{"formula": "nickeline (nickel arsenide)", "sg": "P6₃/mmc", "case": "biaxially strained by -2.4% in the (0001) plane", "xc": "GGA-PBE", "out-of-plane strain ε_⊥ for the (0001) orientation [%]": 2.432}